First-principles data

B2GP-PLYP-D3(BJ)//ωB97X-D3(BJ) gives the gas-phase dissociative electron attachment e⁻ + CH2ClI → CH2Cl + I⁻ (remark: not checked against measurements) a thermodynamic threshold energy at 0 K of -0.88 eV.